1. Sc2PbSnO6 (space group R-3): PET-MAD-S 1.6 (machine-learned potential) cell volume per atom 14.1 Å3/atom
2. CdScAu$_{2}$Si$_{2}$ (space group P$\bar{6}$m2, No. 187): DFT-HSE06 elastic constant C$_{33}$ 126.0 GPa, elastic constant C$_{44}$ 46.99 GPa, Poisson's ratio (Voigt–Reuss–Hill average) 0.302, longitudinal acoustic velocity (polycrystalline average) 4.285 km s⁻¹, isotropic aggregate V$_{S}$ 2.284 km s⁻¹, Θ$_{D}$ (elastic) 289.6 K
3. BaRa3F8 (space group Pm-3m): r²SCAN-L electron band mass 0.47 m_e
4. AgAlO2 (space group P63/mmc), +1.5% uniaxial strain along [1-100]: DFT-HSE06 calculated minimum direct band gap 4.141 eV
5. TaRuSb (space group F$\bar{4}$3m, No. 216): DSH calculated minimum direct band gap 2.447 eV
6. TiZr$_{3}$SSe$_{7}$ (space group P3m1, No. 156), (0001) plane strained biaxially by +1%, remaining dimensions unchanged: DFT (LDA) near-Fermi-level density of states (DOS, window half-width ≈ 0.4 eV) 0.257 states/eV per atom, strain-induced change in total energy 1.919 meV/atom, average of the two in-plane principal stresses (tension taken as positive) 1.383 GPa
7. NbAsS (space group Immm, No. 71), uniaxial strain ε = +3% along [001]: SevenNet-0 (machine-learned potential) wavenumber of the lowest-lying optical phonon at the Brillouin zone centre (negative if imaginary) 61.02 1/cm
8. Cu$_{2}$HgSiSeS$_{3}$ (space group Cm, No. 8): DFT-PBEsol calculated band gap 0.38 eV
9. CuAgHgSiTe4 (space group I-4): PET-OMAD-S (machine-learned potential) enthalpy of formation -0.06 eV atom⁻¹
10. Nb$_{5}$Ni (space group Cmmm, No. 65), (001) biaxial strain, ε = -1%: MACE-MPA-0 (machine-learned potential) (remark: without LO-TO splitting) highest optical phonon frequency at Γ 211 1/cm
11. CaMgS$_{2}$ (space group P4/mmm, No. 123), (001) biaxial strain, ε = +3.6%: r²SCAN+D4 cell volume per atom 21.6 Å3/atom
12. PdAg3 (space group I4/mmm): DFT-r2SCAN calculated density 10.76 g/cc, average distance from each atom to its closest neighbor 2.853 Å, lattice parameter along the a axis 4.079 Å, c lattice constant 7.980 Å, average Ag-site bond length (12 nearest neighbors) 2.863 Å